Simulation summary

Sc2CuGa3 (P3m1); PBEsol; volume: 16.8 Å³/atom
orthorhombic intermetallic RhCo₃Ag₂ (Amm2); PBEsol; formation energy: 0.36 eV/atom
triclinic BiSbS₄ (P-1); GW (G0W0 from PBE); calculated band gap: 1.28 eV
trigonal SrPbMgH₆ (strontium lead magnesium hydride) (P3m1); HSE06; elastic constant C33: 68.15 GPa; elastic constant C44: 21.72 GPa; Poisson's ratio (Hill average): 0.202; longitudinal speed of sound in a polycrystal: 3.643 km/s; transverse speed of sound in a polycrystal: 2.227 km/s; elastic Debye temperature: 316.2 K
tetragonal intermetallic AgIn (P4mm), initial structure: P4mm; r2SCAN; volume: 20.8 Å³/atom
orthorhombic intermetallic Ag₅Al (Cmmm), at the lattice parameters of Pt₅Al; HSE06; calculated band gap: 0.00 eV
orthorhombic NbPdSi (niobium palladium silicide) (Pnma), (010) biaxial strain, ε = -1.2%; PBEsol+DMFT; largest lasting moment of a d shell in the paramagnet: 0.135 μB; largest instantaneous moment of a d shell: 1.745 μB; mass enhancement of the quasiparticles: 1.102
CaMgAl2O5 (Cm); HSE06; onset of strong absorption (10 per μm): 6.775 eV; reflectance at 589 nm: 7.737 %; refractive index at 589 nm: 1.771; extinction coefficient at 589 nm: 0.000; refractive index at 193 nm: 2.043; extinction coefficient at 193 nm: 0.122
monoclinic intermetallic Ti₃NbAl₈ (Cm); PBEsol; volume: 15.6 Å³/atom
Fe3As2O8 (P-1), +2% biaxial strain in the (001) plane; PBEsol; magnetic moment: 0.92 μB/atom
yttrium zirconate pyrochlore, +1.2% [001] uniaxial strain; HSE06; calculated band gap: 4.47 eV
orthorhombic Hf₃CdC (hafnium cadmium carbide) (Cmcm); PET-OMat-S (machine-learned potential); volume: 18.3 Å³/atom